Simulation summary

1. slab model of the tetragonal HfO₂ (101) surface (P42/nmc, free-standing, 6 cation layers), indexed on a 3.6 × 3.6 × 5.2 Å cell, bare, doped with 1 Ti for Hf per 45 Å² cell, dopants in the second cation layer: r2SCAN on r2SCAN+rVV10 geometries (remark: the same calculation in r2SCAN+rVV10 missed its lab check; the doped film is only metastable) Ti segregation energy relative to the film centre (negative if favourable) -0.085 eV per Ti
2. freestanding (001)-oriented Hf₀.₅Zr₀.₅O₂ thin film 6 cation layers thick, cut from the ferroelectric orthorhombic Pca2_1 phase, polar axis c, Hf and Zr in alternate planes, 1×2 cell, with 2 × (OH⁻ added on the positive face and H⁺ added on the negative face), doped with 1 Ti for Hf per 53 Å² cell, dopants in the outermost cation layer at the polarization's negative face: one-shot HSE06 on r2SCAN+rVV10 orbitals and geometries (remark: the same calculation in r2SCAN+rVV10 missed its lab check) Ti segregation energy relative to the film centre (negative if favourable) -0.701 eV per Ti